| Crystal | Symmetry | Case | Theory | Remark | Result |
|---|---|---|---|---|---|
| wurtzite AlN | P6<sub>3</sub>mc, no. 186 | Ca<sub>Al</sub>-v<sub>N</sub> associate, charge +1, spin 1/2, about Cs symmetry, nucleus: N with 4 Al at 1.85 to 1.91 Å, 1.85 Å from the atom with the most spin, mean of 2 alike | hybrid DFT (HSE06) | - | net p-electron spin within the atom's projector augmented-wave sphere 0.024 electrons |
| α-cristobalite SiO2(101) with 4.9 single silanols per nm² | - | band of the Si-O stretch of OH bonded to Al and Si (one mode per cell) at the reacting site before the step Al-O-H* + HfCl4 → Al-O-HfCl3* + HCl (earlier: AlMe3 monomer binds at O-H and loses Me as CH4, then H2O replaces the grafted group's Me with OH, releasing CH4 (twice)), 1.6 nm² cell | DFT-PBEsol | not checked against measurements; less sure, as it couples to atoms that were held; rough, from few k-points | sum of the two in-plane components of the infrared intensity per cell 480 km/mol |
| Br/Ge(100)-(2×1) with Br-Ge-Ge-Br dimers | - | etch step (*Ge)GeBr3 + HCl(g) → *GeH + GeBr3Cl(g) (HCl breaking the last Ge-Ge back bond; once the site has reacted with 2 Br2), simulation box with 1.28 nm² in-plane area | r2SCAN+rVV10 | includes the strain of a crowded layer; may include the relief of strain in an etched pit; other bonds change too | d(Ge–H) of the new bond in the product 1.52 Å |
| HfZrO4 | Pc | Mg on Hf's site next to N on O's site, polar orthorhombic phase, Hf and Zr in alternate (001) planes, charge +2, spin 1/2, on the O site with 2 Hf and 1 Zr at a mean 2.11 Å, about C1 symmetry, nucleus: O with 1 N at 1.34 Å, 1 Mg at 2.09 Å, 1 Zr at 2.39 Å and 1 Hf at 2.89 Å, 1.34 Å from the atom with the most spin | hybrid DFT (HSE06) | - | ¹⁷O principal hyperfine coupling constant (smallest in magnitude) 13.1 MHz; ¹⁷O HFC principal value A<sub>ii</sub> (second largest in magnitude) 15.5 MHz; oxygen-17 hyperfine interaction tensor eigenvalue farthest from zero -95.8 MHz; core-polarization contribution to the ¹⁷O isotropic hyperfine coupling constant 28.6 MHz |
| amorphous phase of In-Ga-Zn-O with 3:1:1 cation stoichiometry | - | O atom (bonded to 3 In and 1 Zn; 3.71 Å from the defect) at interstitial H (charge +1; as a hydroxyl; nearest metals In at 2.6 Å, Ga at 2.7 Å, In at 2.7 Å, In at 2.9 Å and In at 3.0 Å) | LAK on r2SCAN geometries | such values missed their lab check; a learned potential made the glass; the sign means little, as η is near 1 | nuclear quadrupole coupling constant C_Q of ¹⁷O 2.15 MHz |
| near-interface Al-O bond (regular, non-defective) in the Al<sub>2</sub>O<sub>3</sub>/In<sub>0.5</sub>Ga<sub>0.5</sub>As(001) stack with the cation-terminated substrate | - | 1.3 Å into the amorphous Al2O3 from interface 1, the upper cation-terminated (001) face of In0.5Ga0.5As against Al2O3, total charge 0, reaction: among the atoms of Al-O + HCl, a step that breaks In-Cl, O-Al, Al-O and O-H and forms As-In, O-H, Al-O and Al-Cl | RPBE | one path at one site in one model; an end point may not be fully relaxed; not checked against measurements | initial-state energy relative to the isolated neutral site and gas-phase HCl 0.25 eV |
| tetragonal InAlP<sub>2</sub> | P-4m2, no. 115 | Au<sub>In</sub> | G0W0@r2SCAN + r2SCAN relaxation energies | spin-orbit coupling matters here, and is left out; less sure for a partly filled d or f shell; not converged with the cell's size; not checked against measurements | (1−/2−) level relative to the valence band maximum 1.39 eV |
| an extra C atom in amorphous Ru37Ta37N26 | - | mean over cells | DFT (r2SCAN) | not checked against measurements; an unconverged hop may be higher; a cell of the glass isn't fully settled; the settled glass's own saddles weren't calculated, which makes the barrier unsure; a learned potential made the glass | ZPE correction to the diffusion activation energy -0.02 eV |
| single aluminum adatom at a close-packed step of Nb(110) | - | - | transition-state theory on r2SCAN+rVV10 with PBEsol's prefactor | this method missed its lab check on barriers; the program warned about an electronic state; the slab's magnetism may be an artefact | terrace hopping rate per path at 25 °C 1.2e+08 s⁻¹; terrace hopping rate per path at 100 °C 9.6e+08 s⁻¹; terrace hopping rate per path at 250 °C 9.8e+09 s⁻¹; terrace hopping rate per path at 400 °C 3.6e+10 s⁻¹ |
| SiH<sub>3</sub>Cl* → SiH<sub>2</sub>Cl* + H* step on Si-terminated TaSi<sub>2</sub>(10-12) at a CH<sub>3</sub> precoverage of 7.9 nm⁻² | - | slab area 1.53 × 10⁻¹⁴ cm² per cell | r2SCAN+rVV10//rev-vdW-DF2 | the same calculation in rev-vdW-DF2 missed its lab check on clean surfaces' barriers; the layer has a lower arrangement that the search missed; the surface itself rearranges | ΔΔE_TS (covered − clean, each vs. gas phase) 0.59 eV |
| amorphous phase of In-Ga-Zn-O with 2:1:1 cation stoichiometry | - | O atom (bonded to 2 In and 2 Zn; 3.47 Å from the defect) at an O vacancy holding two H (charge 0; as two H on metals; the missing O was bonded to 3 In; nearest metals In at 1.9 Å, In at 2.1 Å, In at 2.3 Å, In at 3.1 Å and Ga at 3.4 Å) | DFT (r2SCAN) | not checked against measurements; a learned potential made the glass; with the core hole its sign may differ | initial-state chemical shift of the O 1s binding energy from its mean in the defect-free film 0.39 eV; O 1s binding energy shift in the initial-state approximation, relative to the same atom without the defect -0.16 eV |
| 4H-SiC | P63mc | Mg on Si's site next to P on Si's site, 4H polytype, charge -1, on the Si site with 4 C at 1.88 to 1.89 Å, atom: Mg with 4 C at 2.07 to 2.11 Å, part of the defect | r2SCAN ΔSCF | such values missed their lab check, which had only other elements; the frozen core may make Mg's shifts 10 to 20% too large | Mg 2p core-level binding energy shift relative to substitutional Mg on the Si site in charge state -2 0.49 eV; initial-state Mg 2p binding-energy shift with respect to the Mg_Si defect with charge -2 0.48 eV; final-state component of the Mg 2p CLS (vs. Mg_Si with q = -2) 0.01 eV |